rev-vdW-DF2 gives splitting of chemisorbed SiHI<sub>3</sub> into adsorbed SiI<sub>3</sub> and a hydrogen adatom on Si-terminated TaSi<sub>2</sub>(10-12) (remark: not checked against measurements) a Δ<sub>r</sub>E for separately adsorbed species of -1.21 eV.

ωB97M-V//r2SCAN+rVV10 predicts that the ligand transfer F* + Si(CH3)4 → CH3* + SiF(CH3)3, which hands CH3 to a top Sn atom (originally bonded to 6 F) on SnF<sub>4</sub> (001) surface (1.65 nm² surface cell) (remark: not checked against measurements) has a reaction energy from the separated reactants to the separated products of -1.61 eV.